DFT results

Within DFT-HSE06, Sc on Hf's site next to interstitial H in HfZrO4 [Pc] (an ordered alloy, in its lowest form at each charge) (remark: not checked against measurements) is found to have a thermodynamic transition level ε(0/-2) relative to the valence band maximum at a hydrostatic volumetric strain of -1.5% of 4.256 eV, a thermodynamic transition level ε(0/-2) relative to the valence band maximum at a hydrostatic volumetric strain of +1.5% of 4.208 eV, an ε(0/-2) − E$_{VBM}$ at -2% biaxial (001) strain of 4.215 eV, an ε(0/-2) − E$_{VBM}$ at +2% biaxial (001) strain of 4.226 eV, a Fermi level above E$_V$ at which the stable charge state changes between 0 and -2, at -1% strain under uniaxial stress along [100] of 4.194 eV and a Fermi level above E$_V$ at which the stable charge state changes between 0 and -2, at +1% strain under uniaxial stress along [100] of 4.259 eV.